First-principles data

Compound  Space group  System  Theory  Result
CuInW₂O₈  C2/c  -  GGA-PBEsol  shortest distance from In to its first shell of neighbours 2.127 Å; longest distance from In to its first shell of neighbours 2.232 Å
VNbCB  R3m  +3% uniaxial strain parallel to [0001]  PET-MAD-S 1.6 (machine-learned potential)  energy relative to the unstrained cell 11.35 meV/atom; uniaxial stress, positive in tension 11.47 GPa
fcc platinum  -  -  WC  density of states within about 0.2 eV of the Fermi level 1.770 states/eV per atom; mean Fermi velocity 4.327 10⁵ m/s
MgCo6Ge3Si3  P-6m2  at 6 GPa  optB88-vdW  density of states within about 0.4 eV of the Fermi level 0.491 states/eV per atom